- diamond cubic Si, vacancy–O defect pair (v_Si–O_i), charge +1, spin 1/2, about C2v symmetry, nucleus: Si with 4 Si at 2.36 to 2.37 Å, 5.76 Å from the atom with the most spin, mean of 2 alike: r2SCAN on HSE06 geometries (remark: the isotropic part lacks core polarization) ²⁹Si isotropic hyperfine coupling constant -10.2 MHz, anisotropic ²⁹Si hyperfine constant b (A∥ = a + 2b) 0.65 MHz